With LDA, we obtain for the (10-10) face of InGa<sub>3</sub>Al<sub>2</sub>N<sub>6</sub> (No. 157) (4.8 Å thick) (remark: doubtful: it includes the strain energy of another functional's geometry) an E<sub>surf</sub> of 2.31 J/m^2.
Calculations on the (010) face of La<sub>5</sub>Sn<sub>2</sub>Ge (No. 55) (12.7 Å thick) with r2SCAN yield an average nearest-neighbor distance of 3.112 Å, a slab thickness between the outermost nuclei of 11.39 Å and a separation of the closest pair of atoms of 2.993 Å.
Calculations on MnPdCo<sub>6</sub> (No. 187) with PBEsol+DMFT yield a largest screened d-shell local moment in the paramagnetic phase of 3.122 μB and a largest instantaneous d-shell magnetic moment of 3.421 μB.
With r2SCAN+rVV10, we obtain for the (110) face of rocksalt SnAs (16.2 Å thick) (remark: doubtful: it includes the strain energy of another functional's geometry) an E<sub>surf</sub> of 0.73 J/m^2.
Calculations on the neutral Sr vacancy in Sr<sub>2</sub>Cu<sub>4</sub>GeAs<sub>3</sub> (No. 115) (periodic cell with 30 atoms) with HSE06 yield a DOS near E<sub>F</sub> (about ±0.4 eV) of 0.291 states/eV per atom.
Calculations on Au at the Co position in Ru<sub>6</sub>CoCuAl<sub>8</sub> (No. 123) (1 of 4 replaced) with r2SCAN yield a substitution energy of -0.43 eV.
Calculations on Hf at the Ti position (next to 8 Ir and 4 Ti) in Ti<sub>5</sub>MnIr<sub>6</sub> (No. 10) (1 of 10 replaced) with PBEsol (remark: not the ground state) yield a DOS near E<sub>F</sub> (about ±0.4 eV) of 0.766 states/eV per atom, a degree of spin polarisation around E<sub>F</sub> of -7.46 %, a total spin moment m<sub>s</sub> of the cell of 6.614 μB and a largest local magnetic moment (spin contribution) of 3.238 μB.
With optB88-vdW, we obtain for the neutral Te vacancy (site 3 of 7) in ordered Cd<sub>0.125</sub>Zn<sub>0.875</sub>Se<sub>0.125</sub>Te<sub>0.875</sub> (No. 6) (32-atom supercell, elemental reference states) (remark: doubtful: it includes the strain energy of another functional's geometry) a ΔE<sub>f</sub> of 2.85 eV.
With PBEsol, we obtain for Ge at the W position in BaWO<sub>4</sub> (No. 15) (1 of 4 replaced) a substitution energy of 7.10 eV.
With rSCAN, we obtain for WAu<sub>4</sub> (No. 87) a DOS near E<sub>F</sub> (about ±0.4 eV) of 0.887 states/eV per atom.
Calculations on the (100) face of Ni<sub>2</sub>Si (No. 129) (11.9 Å thick) with HSE06 yield a DOS near E<sub>F</sub> (about ±0.2 eV) of 0.209 states/eV per atom.
With r2SCAN, we obtain for Ag at the Au position (7-fold site) in YScAu<sub>2</sub>Ge<sub>2</sub> (No. 156) (1 of 8 replaced) a length of lattice vector a of 4.377 Å, a c of 7.154 Å, a ⟨d⟩ from the doped site to its 7 NNs of 2.755 Å and a change in average atomic volume of 0.101 %.
With PET-MAD-S 1.6 (machine-learned potential), we obtain for Hf3Pd4Si4 (Immm) a compression modulus of 173 GPa.
With PBEsol+DMFT, we obtain for Ca<sub>2</sub>NiTe<sub>4</sub>O<sub>10</sub>Cl<sub>2</sub> (No. 2) a largest screened d-shell local moment in the paramagnetic phase of 1.865 μB and a largest instantaneous d-shell magnetic moment of 1.901 μB.
With OFR2, we obtain for Ta at the Cu position in chalcopyrite CuInS<sub>2</sub> (No. 122) (1 of 8 replaced) (remark: doubtful: the moment doesn't fit the electron count, so bands are partly filled on this k-mesh) a total spin moment m<sub>s</sub> of the cell of 1.037 μB and a largest local magnetic moment (spin contribution) of 0.639 μB.
With PBEsol, we obtain for the neutral Ru vacancy (site 1 of 2) in Ti<sub>4</sub>Ru<sub>2</sub>NiAl<sub>9</sub> (No. 99) (32-atom supercell, elemental reference states) a ΔE<sub>f</sub> of 1.75 eV.
Calculations on the (10-10) surface of Hf6PtSe2 (P-62m) (12.8 Å film) with HSE06 yield a WF of 3.84 eV.
Calculations on Ba<sub>2</sub>NiP (No. 160) with HSE06 yield a DOS near E<sub>F</sub> (about ±0.4 eV) of 0.357 states/eV per atom.
Calculations on chi-Fe<sub>5</sub>C<sub>2</sub> with r2SCAN yield a total magnetic moment per atom of 1.62 Bohr magnetons per atom.
Calculations on Bi at the Zr position (site 1 of 2) in Hf<sub>3</sub>Zr<sub>4</sub>TaN<sub>8</sub> (No. 166) (1 of 8 replaced) with HSE06 yield a DOS near E<sub>F</sub> (about ±0.4 eV) of 0.289 states/eV per atom.
Calculations on Hg substituting for Tl in KTlSe2 (I4/mcm) (1 in 8) with r2SCAN yield a computed max. energy gap near E<sub>F</sub> of 1.333 eV and a computed energy gap between occupied and unoccupied states of 0.000 eV.
With LDA, we obtain for the (11-20) surface of CaZn (R-3m) (10.9 Å film) a WF of 3.41 eV.
With PBEsol, we obtain for the (11-20) face of YTlSSe (No. 186) (4.0 Å thick) an IP of 5.34 eV.
With LDA, we obtain for the (110) surface of CoNi3Cu2 (P4mm) (7.0 Å film) a DOS near E<sub>F</sub> (about ±0.2 eV) of 1.422 states/eV per atom and a largest local magnetic moment (spin contribution) of 1.839 μB.